Calculated properties

The reaction O-H* + TiCl4 → O-TiCl3* + HCl on model SiOCH: methylated a-SiO$_{2}$, 2.8 Si-CH$_{3}$ nm⁻², 1.4 OH nm⁻² (1.45 nm² supercell, gas pressure 10 Pa) was studied in transition-state theory on r²SCAN+rVV10 (remark: this method missed its lab check on sticking probabilities; one patch of a glass that a learned potential made; the slab may have a lower form), where its log10 of net reaction events per site per second at 150 °C, disregarding competing reactions equals 0.4, its log10 of net reaction events per site per second at 250 °C, disregarding competing reactions equals 0.3, its log10 of net reaction events per site per second at 350 °C, disregarding competing reactions equals 0.3 and its log10 of net reaction events per site per second at 450 °C, disregarding competing reactions equals 0.2.